DFT results

At the DFT-r2SCAN level, the lithium bismuth indium oxide Li₄BiInO₆ (C2, #5) shows a density of 5.91 g/cm³, an energy above competing phases of -2 meV/atom and a cohesive energy of 4.09 eV/atom.